Calculated properties

| Crystal | Space group | Method | Result |
|---|---|---|---|
| K₂ZrTeS₂ | Cmcm, #63 | r2SCAN + SOC | spin-splitting energy ΔE (VB) 0.00 meV; spin-splitting coefficient αVB 0.00 eV Å; SOC-induced conduction-band spin splitting 0.00 meV; conduction band spin splitting parameter αc 0.00 eV Å |
| Cs2TlBi2 | C2/c | r2SCAN+rVV10 | plasma frequency ωp 1.74 eV; square root of the mean-square Fermi velocity 4.90 ×10⁵ m/s; ρ·λ 94.8 ×10⁻¹⁶ Ω m²; minimum unscreened plasma frequency 1.12 eV; highest plasma frequency ωp in any direction 2.44 eV; ρ × λ (best axis) 57.9 ×10⁻¹⁶ Ω m² |
| PdCu₂Zn₂ | Immm, #71 | r²SCAN | ε′(633 nm) -11; imaginary permittivity ε″ at 633 nm 8.3 |
| Sr₃GdCoO₆ | R3̄c, #167 | r2SCAN+U | local magnetic moment on Gd 6.84 μ_B |
| Mg₂Ag₃Au₄ | C2/m, #12 | r²SCAN | abs. cross section per particle volume (small sphere in water, 400–700 nm) 27 μm²/μm³; abs. cross section per particle volume (small sphere in water, 700–1350 nm) 1.4 μm²/μm³ |
| VCl₅ | P1̄, #2 | r2SCAN+rVV10 | elastic stiffness constant C44 8.7 GPa; elastic stiffness constant C55 6.1 GPa; elastic stiffness constant C66 7.0 GPa; elastic stiffness constant C14 1.6 GPa; elastic stiffness constant C15 0.4 GPa; elastic stiffness constant C16 0.1 GPa |
| CuZn₂F₈ | C2/m, #12 | r²SCAN | bulk elastic modulus 77 GPa |
| FeNi₅As | P4/mmm, #123 | r²SCAN | mean Bader atomic volume of iron 10.3 Å³; mean Bader atomic volume of nickel 11.5 Å³; mean Bader atomic volume of arsenic 15.4 Å³ |
| ordered SnSe₀.₅S₀.₅ | R3̄m, #166 | r2SCAN+rVV10 | mean Bader atomic volume of tin 22.8 Å³; mean Bader atomic volume of selenium 29.8 Å³; mean Bader atomic volume of sulfur 26.6 Å³ |
| CdBeS₂ | I4̄2d, #122 | r²SCAN | Vzz(Cd) 6.40 ×10²¹ V/m²; Cd quadrupolar asymmetry parameter ηQ 0.00; Vzz(Be) -0.042 ×10²¹ V/m²; Be quadrupolar asymmetry parameter ηQ 0.00; absolute value of the nuclear quadrupole coupling constant of beryllium 0.054 MHz; highest zero-field quadrupole resonance frequency of the Be nuclei 0.027 MHz |
| α-BaZn₂P₂ | - | r²SCAN | elastic stiffness constant C44 39.9 GPa; elastic stiffness constant C55 37.3 GPa; elastic stiffness constant C66 51.9 GPa |
| Sr(AsF₆)₂ | I4̄2d, #122 | r²SCAN | bulk elastic modulus 7 GPa |